First-principles data

Crystal  Space group  Case  Method  Density of states N(E) averaged over approximately E_F ± 0.2 eV [states/eV per atom]
HfZrTi2Si4  Pmmm  -  optB86b-vdW  0.531
In3Te2S  P-3m1  +1.5% biaxial strain in the (0001) plane, other dimensions held  WC  0.448